Computed values

crystal & space group & system & theory & remark & result \\
\hline
NaLi2Rh3O6 & C2/m & - & DFT-PBEsol & doubtful & hole mass (harmonic mean over directions) 3.496 m_e \\
2H-PbI2 & P-3m1 & 2D slab, layer count 1 & PBE+D3(BJ) & - & cleavage energy 0.2 J/m² \\